Simulation summary

compound & symmetry & system & method & remark & result & measured \\
\hline
AlGeSe & R-3m & - & DFT-r2SCAN & - & electron effective mass m* 0.52 m₀ & - \\
ThAsN & I4/mmm & wavelength: 1064, thickness: 10 & DFT-r2SCAN & - & yellowness (b*) 44; chroma C* 44; planar-surface α_s 41 %; daylight transmittance at a film thickness of 10 nm 86 %; width of the photon-energy interval showing hyperbolic behaviour 2.10 eV; reflectivity difference ΔR between polarisations at λ = 1064 nm 69 points & - \\
Te3S & P3121 & - & DFT-r2SCAN & - & electron effective mass m* 0.48 m₀ & - \\
MnPtSb & F-43m & - & DFT-PBE & - & total magnetic moment per atom 1.34 μB/atom & saturation moment per atom = 1.33 μB (C1_b half-Heusler) \\
ZrNb2AsTe3 & P21/m & - & r2SCAN+rVV10 & the magnetic order is undecided & total magnetic moment per atom 0.09 μB/atom & - \\
Ta2Si & I4/mcm & - & r2SCAN+rVV10, for the best-conducting or the mean polarisation & above a zero of ε1 at 1.60 eV that is too damped to count & first plasmon energy E_p (best-conducting or mean polarisation) 21.68 eV & - \\
LiCu3Ti5O6 & I4mm & - & DFT-r2SCAN & - & density 5.92 g/cm3; energy relative to the most stable decomposition products 174 meV atom⁻¹; cohesive energy per atom 5.67 eV per atom; N(E_F) 0.46 per eV per atom & - \\
Li2MgSnSe4 & Pmn21 & - & r2SCAN+rVV10 & - & formation enthalpy -1.09 eV per atom & - \\
Cd(HCO2)(OH) & Pmn21 & gap: HSE06, wavelength: 589, thickness: 500 & r2SCAN with independent particles and HSE06's gap, at 589 nm & - & n at 589 nm (for ħω < direct E_g) 1.71; double refraction at 589 nm (if that is longer than the direct-gap wavelength) 0.178 & - \\
Na2HPO4 & Pmn21 & - & DFT-r2SCAN & - & maximum electromechanical coupling coefficient k_t² 15.3 %; maximum longitudinal piezoelectric strain coefficient 10.8 pC/N; maximum longitudinal piezoelectric stress coefficient 0.90 C m⁻²; max. clamped-film piezoelectric constant e31,f 0.36 C m⁻²; maximum piezoelectric voltage constant g_33 193.0 mV m/N; largest ratio of the squared effective piezoelectric coefficient e31,f to the absolute permittivity 3.3 GPa & - \\
RbCdSb & P63/mmc & - & a fit to the RPA's screening (on r2SCAN's bands) & - & inverse screening length 1.07 Å⁻¹ & - \\
Na2HgBi & Fm-3m & - & r2SCAN+rVV10 & - & total magnetic moment per atom 0.00 μB/atom & - \\